formula, space group, system, functional, ionization potential [eV]
Li2SrSe2, P-3m1, "(11-20) surface, 10.7 Å film", TPSS, 4.82